compound, system, theory, remark, layer 1 contribution to the CBM (layers counted from the bottom) [%], layer 2 contribution to the CBM (layers counted from the bottom) [%], layer 3 contribution to the CBM (layers counted from the bottom) [%], layer 4 contribution to the CBM (layers counted from the bottom) [%]
4-layer stack of H-MoTe2 in AbA BcB CbC BaB stacking, "sites labeled bottom to top, uppercase for anions and lowercase for cations", r2SCAN+rVV10, not checked against measurements, 20, 38, 34, 8